stannite Cu2ZnGeSe4 (I-42m)
functional: r²SCAN
ΔEf: -0.4 eV atom⁻¹

Ga₃As₂Sb (I4̄m2)
functional: SevenNet-0 (machine-learned potential)
ΔEf: -0.3 eV atom⁻¹

ZnSc₂GeO₆ (I4/m)
functional: GGA-PBEsol
ΔEf: -2.3 eV atom⁻¹

ZrSSe (Cm)
functional: PET-OMat-S (machine-learned potential)
ΔEf: -1.4 eV atom⁻¹

ordered Hf₀.₅Zr₀.₅O₂ (P2₁/c)
functional: GGA-PBE
remark: doubtful: it includes the strain energy of another functional's geometry
ΔEf: -3.5 eV atom⁻¹

GeCuPF (P4/mmm)
functional: GGA-PBEsol
ΔEf: -0.6 eV atom⁻¹

PbMgSe₂ (P6̄m2)
functional: SevenNet-l3i5 (machine-learned potential)
remark: doubtful: it includes the strain energy of another functional's geometry
ΔEf: -0.7 eV atom⁻¹

LaCrAl4 (Pmma)
functional: GGA-PBE
ΔEf: -0.3 eV atom⁻¹

TiZr₂Se₆ (Immm)
functional: GGA-PBE
ΔEf: -0.9 eV atom⁻¹

CdSnO₂ (P6̄m2)
functional: LDA
remark: doubtful: it includes the strain energy of another functional's geometry
ΔEf: -1.3 eV atom⁻¹

ordered In₀.₂₅Sc₀.₇₅N (C2/m)
functional: PET-OMAD-S (machine-learned potential)
ΔEf: -1.5 eV atom⁻¹

ZrVCSi (R3m)
functional: MACE-MPA-0 (machine-learned potential)
ΔEf: -0.5 eV atom⁻¹